1. pristine W(110), reaction MoO2Br2 → MoO2Br* + Br* at a full inhibitor layer of butanethiol (bound by BuSH → C4H9S* + ½ H2; 6.1 per nm²), supercell area of 1.48 nm²: r2SCAN+rVV10 (remark: the inhibitors move aside, over an unknown barrier) Bader charge of the reacting Mo atom at the transition state 1.09 e, Bader charge of the reacting Br atom at the transition state -0.53 e